- 4H-SiC (P6₃mc), B–F defect pair (BSi–FC): HSE06 spin magnetic moment in the +2 charge state 0 μB, spin magnetic moment in the 0 charge state 0 μB